Simulation summary

| formula | symmetry | case | method | remark | result |
|---|---|---|---|---|---|
| 4H-SiC | - | nearest-neighbor Be_Si–N_C pair, 4H polytype, charge 0, spin 1/2, on the hexagonal site of C and the hexagonal site of Si, about Cs symmetry, nucleus: C with 1 Be at 1.81 Å and 3 Si at 1.85 to 1.87 Å, 3.17 Å from the atom with the most spin, mean of 2 alike | PBEsol on HSE06 geometries | - | isotropic HFCC for ¹³C 8.99 MHz; b(¹³C) (where A∥ = a + 2b) 6.89 MHz; atomic spin population (Voronoi partitioning) 0.066 electrons |
| germanium (100)-(2×1) surface whose dimers each carry one SH and one H, with SH always on the same side of the row | - | etch step (*Ge)2(*GeH)Ge(SH) + HBr(g) → (*Ge)2(*GeH)GeBr + H2S(g) (HBr replacing SH), at the Ge that loses its 2.27 Å bond, starting from S at 2.27 Å and Ge at 2.45, 2.46, 2.51 Å, 1.28 nm² surface cell | HSE06-D3(BJ)//r2SCAN+rVV10 with a CCSD(T) cluster correction | r2SCAN+rVV10 missed its lab check on barriers | E(TS) − E(adsorbed reactants) 0.79 eV; E(TS) − E(separated reactants) 0.49 eV; energy barrier for the back reaction from the adsorbed product complex 1.09 eV |
| wurtzite GaN | - | nearest-neighbor Al_Ga–Li_Ga pair, charge 0, spin 1, about C1 symmetry, nucleus: N with 3 Ga at 1.95 Å and 1 Li at 2.32 Å, with the most spin, mean of 2 alike | r2SCAN on HSE06 geometries | - | e²Qq/h (¹⁴N) 3.29 MHz; atomic spin population (Voronoi partitioning) 0.660 electrons |
| an N vacancy with added 2 H near the interface of SiO2 on the polar faces of GaN | - | 1.3 Å into the GaN from interface 1, the Ga face, (0001), of GaN against SiO2 | HISS | one site in one model; one charge is only metastable; the defect moves or rebonds away from this site; includes a wider rearrangement of the stack; its depth differs with its charge; the same calculation in HSE06 missed its lab check | Fermi level position above the GaN VBM where the stable charge state changes between +1 and 0 4.51 eV |
| hexagonal La₂O₃ | - | nearest-neighbor Zr_La–Hᵢ pair, charge +2, C1 symmetry, local vibrational mode: the 2nd highest of 3 found about its light atoms, a bend or wag of H across its bond to O | RPBE at r2SCAN's lattice | the structure may be metastable in r2SCAN; further local modes may be missing | harmonic vibrational wavenumber 1071 cm⁻¹ |
| MgAl₂O₄ spinel | No. 227 | Sb_Al | HSE06 | - | minimum Sb–O interatomic distance in charge state -4 2.27 Å; antimony displacement from the lattice site in the -4 charge state 0.06 Å |
| Ru(0001) with a quarter monolayer of atomic oxygen adsorbed at hcp hollows in a (2×2) arrangement | - | C atom (bonded to 3 H and N; C-N 1.46 Å) of intact adsorbed SiH2(NMe2)2, adsorbed at an areal density of 0.99/nm² | RPBE ΔSCF on r2SCAN+rVV10 geometries | not checked against measurements; at best metastable, as a reacted form is lower; a bond of the surface opens | core-level C 1s binding-energy shift (relative to C bonded to 3 H and N in gaseous SiH2(NMe2)2, after adding the adsorbate-free surface's work function) -1.07 eV |
| aqueous-phase scission of the zirconium–oxygen bond in Zr(OH)₃-OZr(OH)₃ (a molecular model for ZrO₂) by the HF₂⁻ ion | - | 3 additional explicit water molecules, 1 M etchant, pathway in which the metal first binds the incoming group | r2SCAN-D4/SMD//B3LYP-D4 | this method missed its lab check; the change with temperature is unreliable; the metal has fewer neighbors than in many solids, so may react far more easily than its film; the metal may hold too few waters; ωB97M-V's barriers on metals are below measured ones; forms with a further bridge, which can be much lower, were left out | log10 of the pseudo-first-order Eyring rate constant per bond in s⁻¹ at 80 °C and 1 mol/L etchant 6.4 |
| anatase TiO2 | I41/amd | Sc on Ti's site, with the pure elements as reservoirs | HSE06 | a hybrid suits this metal reservoir poorly; not checked against measurements | formation energy E_f of the defect with charge +1 for a Fermi level at the top of the valence band 0.57 eV |
| sapphire (Al₂O₃) | - | nearest-neighbor Ca_Al–Y_Al pair, charge -1, atom: Y with 9 O at 2.04 to 3.07 Å, part of the defect | r2SCAN ΔSCF | such values missed their lab check, which had only other elements | Y 3d core-level shift with respect to Y_Al in the 0 charge state -0.46 eV; initial-state component of the Y 3d XPS chemical shift, referenced to yttrium substituting for aluminum in the 0 charge state -0.43 eV; core-hole screening contribution to the Y 3d binding-energy shift with respect to substitutional Y_Al with charge 0 -0.03 eV |
| polar orthorhombic (Pca21) HfO2 with Sr on 6.25% of the cation sites and compensating vacancies on 3.12% of the O sites | - | (001) film at 0% biaxial strain, one quasi-random Hf30Sr2O62 cell, uniform polarization reversal with the polar and spacer layers swapping roles | HSE06 on r2SCAN+rVV10 geometries | - | calculated E_g (at the transition state) 5.63 eV |
| indium zinc oxide (amorphous, 2 In per 1 Zn) | - | In atom (with a share of the trapped electrons; neighbours O at 2.11, 2.22, 2.35 and 2.47 Å; nearest metal In at 2.85 Å; 1.99 Å from the defect) at an O vacancy holding one H (charge -1; as H on metal; the missing O was bonded to 3 In; nearest metals In at 1.9 Å, In at 2.0 Å, In at 2.7 Å, Zn at 3.0 Å and Zn at 3.1 Å) | r2SCAN ΔSCF | not checked against measurements; a learned potential made the glass; it may ionize in a larger cell; metals trap two of the electrons, and in HSE06 such forms are almost never as stable as charge +1; without the cell's charged background, about 0.2 eV higher per unit of positive charge | In 3d binding energy relative to the average for indium in the defect-free film -0.06 eV |
| α-quartz SiO₂ | - | Tc_Si, spin magnetic moments of 3 and 4 μB in charge states 0 and -1, respectively | HSE06 | from an extrapolated curve; such barriers missed their lab check, and real ones can be far lower | classical activation energy for electron capture at charge 0, from the CC diagram 0.46 eV; classical hole capture barrier at charge -1 from the configuration coordinate diagram 2.10 eV |
| gaseous OsC8H7O2 in the saturated vapor over solid Os2(C5H4Me)2(CO)4 | - | molecular solid, space group: P21/c, formula units per primitive cell: 2, packing: hypothetical, from the Ru analog | r2SCAN+rVV10//rev-vdW-DF2 | the same calculation in rev-vdW-DF2 missed its lab check on differences between like compounds; melting and decomposition are ignored | vapor mole fraction y_i at P_sat = 1 Torr 5.4e-06 |
| *Rh(CH₂CHCH₂)₂ + *H → *Rh(CH₂CHCH₂) + *CH₃CHCH₂ on Rh(100) | - | - | r2SCAN+rVV10//rev-vdW-DF2 | the same calculation in rev-vdW-DF2 missed its lab check; the saddle is only one stage's, and another may be higher; DFT didn't follow the whole path | activation energy relative to the separately adsorbed reactants 0.98 eV |
| an α-In2Se3-type monolayer of In2S2Se (S-In-Se-In-S from the bottom) | - | in a form with sixfold metals and the middle anion centred (AbCaB), on the polar form's lattice | LDA | not checked against measurements | relative energy with respect to the polar structure -80.70 meV per 5-atom cell |
| monoclinic CoGe | - | - | r2SCAN+SOC | not checked against measurements | G/A (ballistic) across (111) 0.797 ×10¹⁵ S/m²; direction-averaged specific Sharvin conductance 0.622 ×10¹⁵ S/m² |
| hydroxylated monoclinic HfO₂(-111) with terminal and bridging OH densities of 2.3 and 2.3 nm⁻² respectively | - | band of the C-C stretch of CH3 bonded to C (mixed with the C-C stretch of CH2 bonded to C and Si; one mode per cell) at the reacting site after the step O-H* + Si(nPr)Cl3 → O-Si(nPr)Cl2* + HCl, A_cell = 1.3 nm² | r2SCAN+rVV10 | not checked against measurements; the product may have lower forms | surface-normal component of the infrared intensity per cell 0.1 km/mol |
| trivalent Si center back-bonded to two Si atoms and one O atom near the Si(001)/SiO₂ interface | - | 1.2 Å into the Si from interface 1, total charge +1, reaction: Si-H + H in a bond of the channel → bare Si + H2 | r²SCAN | one path at one site in one model; the reactants have a lower arrangement; the same calculation in HSE06 missed its lab check | initial-state energy E_IS referenced to an isolated neutral DB, H₂(g) and a hole at the silicon valence band edge -0.45 eV |
| TiN(111), with a full layer of NH in the places of the next N | - | etch step *NH + HF(g) → F (on 1 Ti) + *NH-H (HF splitting its H-F bond), A = 0.93 nm² per surface cell | RPBE//r2SCAN+rVV10 | not checked against measurements; a lower path may exist; a surface atom is also pulled from its site | forward activation barrier starting from the adsorbed reactant 0.89 eV; energy of the transition state relative to the isolated reactants 0.74 eV; E_a,rev 1.10 eV |
| HfSiO4 | I41/amd | Ti on Hf's site next to a vacancy of O, charge -2, spin 1, about Cs symmetry, nucleus: Si with 3 O at 1.69 to 1.70 Å, 2.85 Å from the atom with the most spin | r2SCAN on HSE06 geometries | the isotropic part lacks core polarization | isotropic HFCC of ²⁹Si 45.8 MHz; A_dip(²⁹Si) (A∥ = A_iso + 2A_dip) 2.27 MHz |
| gaseous Pd(allyl)(NH2) | - | name: (allyl)(amido)palladium | binary-encounter-Bethe (BEB) theory on G0W0 levels//ωB97X-D3(BJ) | not checked against measurements | total electron-impact ionization cross section at 70 eV 18.2 Å²; total electron-impact ionization cross section at 100 eV 17.8 Å²; total electron-impact ionization cross section at 200 eV 14.3 Å²; total electron-impact ionization cross section at 500 eV 8.55 Å²; total electron-impact ionization cross section at 1000 eV 5.22 Å² |
| elementary step Si₃H₈* → SiH₃SiH₂SiH₂* + H* on the Si termination of CoSi₂(111) at 9.0 nm⁻² Cl precoverage | - | lateral cell area: 1.12 nm² | rev-vdW-DF2 | the surface itself rearranges; the layer rearranges into a higher form than its reference, and a lower one may exist; may include a further rebuilding of the surface; a lower path may have been missed | r(Si···H) of the scissile bond in the transition structure 1.96 Å; transition-state imaginary-mode wavenumber with immobile slab atoms, sign dropped 937 cm⁻¹; net adsorbate charge at the transition state from Bader analysis -0.09 e; ΔE_ZPE‡ for the forward reaction -0.06 eV |
| surface reaction Al(CH₃)I₂* → AlI₂* + CH₃* over Al-terminated D0_23-ZrAl₃(110) | - | - | harmonic transition-state theory on r2SCAN+rVV10//rev-vdW-DF2 | the same calculation in rev-vdW-DF2 missed its lab check on barriers | decadic logarithm of the forward rate coefficient in s⁻¹ at 200 °C 12.5; decadic logarithm of the forward rate coefficient in s⁻¹ at 300 °C 12.5; decadic logarithm of the forward rate coefficient in s⁻¹ at 400 °C 12.6; log10(k_rev/s⁻¹) at 300 °C, per site at unit coverages 11.9; base-10 logarithm of the reactive sticking coefficient at 300 °C 0.0 |
| m-HfO₂(-111) fluorinated to 18.3 F per nm² | - | reaction Hf(dmae)2* + 2 F* → Hf vacancy + HfF2(dmae)2(g) (dmae = 2-dimethylaminoethoxide) at a top Hf atom (originally bonded to 6 F; already out on the surface, 6.3 Å from its lattice site), reconstructed surface, 1.31 nm² cell | rev-vdW-DF2//r2SCAN+rVV10 | not checked against measurements; includes a rearrangement of the surface; the last uptake includes an O atom's return to its site; the surface has many rebuilt forms, and lower ones may exist; the surface is metastable, as it has a lower form | etch product desorption energy 3.09 eV |
| reaction Si2H6* → 2 SiH3* on Ru/Si-terminated CsCl-type RuSi(110) precovered with 7.2 Cl per nm² | - | lateral cell area: 0.97 nm² | rev-vdW-DF2 | the surface itself rearranges; the layer rearranges into a higher form than its reference, and a lower one may exist | length of the breaking Si-Si bond at the TS 3.88 Å; transition-state imaginary-mode wavenumber with immobile slab atoms, sign dropped 33 cm⁻¹; net adsorbate charge at the transition state from Bader analysis 0.81 e; ΔE_ZPE‡ for the forward reaction 0.01 eV |
| initially bare Si(100), with buckled dimers (p(2×2)), then modified (added Br: 6.8 per nm²) | - | recoil ejection of SiBr from the surface, kick along the outward normal to the group SiBr as a whole, which has 3 Si-Si bonds to the surface and whose Si lies 2.10 Å below the highest atom, 1.18 nm² cell at 0 K, one trajectory after a recoil of 16.57 eV | r2SCAN molecular dynamics | - | height gain of the SiBr after 9.59 fs 0.52 Å; height gain of the SiBr after 19.66 fs 1.03 Å; height gain of the SiBr after 30.09 fs 1.52 Å; height gain of the SiBr after 42.84 fs 2.07 Å; height gain of the SiBr after 54.34 fs 2.54 Å; height gain of the SiBr after 66.46 fs 3.02 Å |
| initially adsorbate-free Mo(110) slab with Cl added at an areal density of 4.8 nm⁻² | - | recoil ejection of Cl from the surface, Cl atom 0.01 Å below the topmost atom, with 3 Cl-Mo bonds to the surface, recoil along the outward surface normal, 0.84 nm² cell, 0 K | r2SCAN molecular dynamics | this method missed its lab check on differences between elements' cohesive energies; the fragment may still share charge with the slab where its flight was stopped; from the kinematics of one elastic head-on hit from behind, so not a sputtering threshold | lowest helium-ion bombardment energy capable of producing the threshold recoil 12.6 eV; lowest neon-ion bombardment energy capable of producing the threshold recoil 4.98 eV; lowest argon-ion bombardment energy capable of producing the threshold recoil 4.62 eV; lowest krypton-ion bombardment energy capable of producing the threshold recoil 5.51 eV; lowest xenon-ion bombardment energy capable of producing the threshold recoil 6.88 eV; min. e-beam energy for threshold recoil 69.6 keV |
| Ir1 O2 | No. 136 | Si_Ir | r²SCAN | - | q_Bader(Si) 3.29 e; atomic magnetic moment of silicon 0 μ_B; relaxation volume -8.5 Å³; minimum Si-O distance 1.83 Å |
| rock salt MgO | - | nearest-neighbor F_O–Ga_Mg pair, charge +1, spin 1/2, about C4v symmetry, nucleus: O with 1 Ga at 1.94 Å and 5 Mg at 2.15 Å, 1.94 Å from the atom with the most spin | DD-PBE0 on HSE06 geometries | this charge is never the stable one | isotropic ¹⁷O hyperfine constant A_iso -27.8 MHz; anisotropic ¹⁷O hyperfine coupling constant b (A∥ = a + 2b) -3.71 MHz; oxygen-17 quadrupole coupling constant (QCC) -2.56 MHz; atomic spin population (Voronoi partitioning) 0.020 electrons |
| Ni1 Si1 | No. 62 | Cl on Si's site near Si on Ni's site | r²SCAN | another form has nearly the same energy | defect relaxation volume (192-site supercell) 13.9 Å³; d_min(defect–Ni) 2.22 Å; Bader net charge of the chlorine atom forming the defect -0.59 e |
| amorphous oxide with a metal composition of In:Ga:Zn = 5:1:3 | - | O atom (bonded to 1 In, 1 Ga and 2 Zn; 3.31 Å from the defect) at interstitial H (charge -1; as a hydroxyl; nearest metals Ga at 2.3 Å, Zn at 2.4 Å, In at 2.7 Å, Zn at 2.8 Å and In at 2.9 Å) | r²SCAN | such values missed their lab check; a learned potential made the glass; it may ionize in a larger cell; metals trap two of the electrons, and in HSE06 such forms are almost never as stable as charge +1; includes a lasting rearrangement of the glass | ¹⁷O C_Q 1.37 MHz; asymmetry parameter η of the electric field gradient tensor 0.71 |